Computed values

According to PBEsol, the (100) face of orthorhombic GaTiSb in Fdd2 (thickness t = 7.9 Å) has a surface formation energy of 1.40 J/m2.
According to PW91, the (11-20) face of trigonal Zn2HgSeTe2 in P3m1 (thickness t = 8.6 Å) (remark: doubtful: it includes the strain energy of another functional's geometry) has a surface formation energy of 0.09 J/m2.
At the r²SCAN level, the (010) face of monoclinic yttrium orthoniobate (thickness t = 10.9 Å) shows a surface formation energy of 1.30 J/m2.
At the PET-OMat-S (machine-learned potential) level, the (110) surface of MnFePdSi in F-43m (4.1 Å film) shows a surface formation energy of 1.44 J/m2.
At the PBEsol level, the (100) surface of HfTiN in Cmmm (6.9 Å film) shows a surface formation energy of 2.29 J/m2.
According to PBE, the (11-20) face of hexagonal NbHfN2 in P-6m2 (thickness t = 6.1 Å) has a surface formation energy of 2.29 J/m2.
At the PBE level, the (010) face of orthorhombic PdHfSi in Pnma (thickness t = 3.9 Å) shows a surface formation energy of 1.89 J/m2.
According to revPBE, the (11-20) face of hexagonal Hf2N2S in P63/mmc (thickness t = 7.1 Å) (remark: doubtful: it includes the strain energy of another functional's geometry) has a surface formation energy of 1.28 J/m2.
According to MACE-MPA-0 (machine-learned potential), the (110) face of fluorite-type lanthanum dihydride in Fm-3m (thickness t = 5.9 Å) has a surface formation energy of 0.82 J/m2.
At the r²SCAN level, the (001) face of orthorhombic Ta2HfSi6 in C222 (thickness t = 13.3 Å) shows a surface formation energy of 2.48 J/m2.
According to PBE, the (100) face of orthorhombic SnHfO4 in Cmmm (thickness t = 13.4 Å) (remark: doubtful: it includes the strain energy of another functional's geometry) has a surface formation energy of 0.90 J/m2.
At the r²SCAN level, the (11-20) face of trigonal AlTlPAs in P3m1 (thickness t = 6.2 Å) shows a surface formation energy of 0.52 J/m2.
At the PET-OMAD-S+D3(BJ) (machine-learned potential) level, the (11-20) face of wurtzite zinc telluride (thickness t = 4.3 Å) shows a surface formation energy of 0.50 J/m2. Experiment gives ZnTe (F-43m) a surface energy of 0.56 J/m² ((110) face, fracture energy, fracture experiments).
According to LDA, the (11-20) face of rhombohedral B2NP in R3m (thickness t = 7.2 Å) (remark: doubtful: it includes the strain energy of another functional's geometry) has a surface formation energy of 0.90 J/m2.
At the PBEsol level, the (11-20) face of trigonal ordered InP0.5Sb0.5 in P3m1 (thickness t = 8.7 Å) shows a surface formation energy of 0.38 J/m2.
At the PBE level, the (001) face of rutile-type zirconium(IV) oxide (thickness t = 8.1 Å) (remark: doubtful: it includes the strain energy of another functional's geometry) shows a surface formation energy of 1.83 J/m2. Measurements on ZrO2 (monoclinic, P21/c) find a mean surface energy of 1.9 J/m² (surface enthalpy, derived from experimental data).
At the PET-OMat-S (machine-learned potential) level, the (11-20) face of trigonal Ge3Si2C3 in P3m1 (thickness t = 4.9 Å) shows a surface formation energy of 1.03 J/m2.
According to PBEsol, the (010) surface of Mg4Se3Te in Cm (8.6 Å film) has a surface formation energy of 0.44 J/m2.
According to PBE, the (001) face of orthorhombic NiCoFe2 in Cmcm (thickness t = 8.2 Å) has a surface formation energy of 2.02 J/m2.
At the PBEsol level, the (100) face of tetragonal GaNbO4 (gallium orthoniobate) in I-4m2 (thickness t = 7.6 Å) shows a surface formation energy of 0.62 J/m2.
At the rSCAN level, the (110) face of zinc-blende cadmium monosulfide (thickness t = 16.8 Å) (remark: doubtful: it includes the strain energy of another functional's geometry) shows a surface formation energy of 0.45 J/m2.
At the PBE level, the (11-20) face of rhombohedral Hf4N3 in R3m (thickness t = 6.4 Å) shows a surface formation energy of 2.33 J/m2.
According to SCAN, the (110) face of cubic RuAl2 in Fm-3m (thickness t = 10.2 Å) (remark: doubtful: it includes the strain energy of another functional's geometry) has a surface formation energy of 1.68 J/m2.
At the PBEsol level, the (100) surface of rutile WO2 in P42/mnm (10.0 Å film) shows a surface formation energy of 1.95 J/m2.